Computed values

We ran SevenNet-l3i5 (machine-learned potential) on Nb2TiN3 in P-3m1 and found that its minimum optical phonon frequency ω_min at the Γ point (imaginary modes negative) is 93.94 cm⁻¹.
When CaRb2H4 in I4/mmm ((110) in-plane biaxial strain of -3%) is calculated with PBEsol, the minimum optical phonon frequency ω_min at the Γ point (imaginary modes negative) is 55.76 cm⁻¹.
We ran SevenNet-0+D3(BJ) (machine-learned potential) on ordered Sc0.5In0.5N in I41/amd and found that its minimum optical phonon frequency ω_min at the Γ point (imaginary modes negative) is 129.8 cm⁻¹.
We ran MACE-MPA-0 (machine-learned potential) on layered NbLiO2 ((0001) in-plane biaxial strain of +3%) and found that its minimum optical phonon frequency ω_min at the Γ point (imaginary modes negative) is 57.34 cm⁻¹.
We ran r²SCAN on lonsdaleite-type Sn and found that its minimum optical phonon frequency ω_min at the Γ point (imaginary modes negative) is 30.87 cm⁻¹.
When NaAuO2 in C2/m is calculated with PBE, the minimum optical phonon frequency ω_min at the Γ point (imaginary modes negative) is 101.4 cm⁻¹.
When CoMnLu in Imma is calculated with SevenNet-0 (machine-learned potential) (remark: not the ground state), the minimum optical phonon frequency ω_min at the Γ point (imaginary modes negative) is -27.09 cm⁻¹.
When TlAgLu2 in Fm-3m (P = 6 GPa) is calculated with rev-vdW-DF2 (remark: doubtful: the pseudopotential, basis or grid may have caused an error), the minimum optical phonon frequency ω_min at the Γ point (imaginary modes negative) is 75.43 cm⁻¹.